Simulation summary

1. monoclinic lithium vanadium fluoride (LiVF6) (space group C2/m), -2.4% uniaxial strain along [001]: r2SCAN+D3(BJ) total energy per atom referenced to zero strain 0.744 meV atom⁻¹, uniaxial normal stress (compression negative) -0.841 GPa
2. D022 TaAl3 (space group I4/mmm), -1.5% biaxial strain in the (100) plane: EAM (force field) total energy per atom referenced to zero strain -1.957 meV atom⁻¹, mean in-plane stress σ∥ (positive = tensile) 1.319 GPa